DFT-HSE06 gives WCa$_2$O$_5$ (space group Pnma) a calculated bandgap of 4.22 eV.
r2SCAN+rVV10 gives ordered GaSb$_{0.25}$P$_{0.75}$ (space group I$\bar{4}$2m) a calculated bandgap of 1.23 eV.